When LaOsSiH2 in P6_3/mmc is calculated with PBEsol, the net moment is 0.0 μB/atom.